compound & symmetry & functional & E_f [eV atom⁻¹] \\
\hline
Ce2Lu2O7 & Fd-3m & r²SCAN & -3.6 \\
Na5Bi6Te12 & R-3m & r²SCAN+rVV10 & -0.6 \\
BeZrN2 & P3m1 & HSEsol & -1.4 \\
TlDy15O23(O2) & P1 & r²SCAN & -3.6 \\
BaNi3Co2O10 & Cmcm & r²SCAN+U+rVV10 & -1.2 \\
MgSn2(BO3)2(CO3)2 & R-3 & r²SCAN+rVV10 & -2.1 \\
Bi3RhNb11WO36 & P1 & r²SCAN & -2.5 \\
RbKTa2Te2O12 & Imm2 & HSE & -2.0 \\
K2Ba5Nb8O26 & C2/m & r²SCAN & -3.0 \\
Zn2Fe3RhO8 & R-3m & r²SCAN+U & -1.6 \\
CuAlGeSiP4 & I-4 & r²SCAN & -0.3 \\
Hf3Ti3BTe2 & P-62m & r²SCAN & -0.5 \\
SnGe2Si & Pna21 & r²SCAN & 0.0 \\
Cs4Li3TaAs4 & I-42m & r²SCAN+rVV10 & -0.8 \\
Co3GaB & Pm-3m & r²SCAN & 0.0 \\
RuBe2H6 & R-3 & r²SCAN & -0.1 \\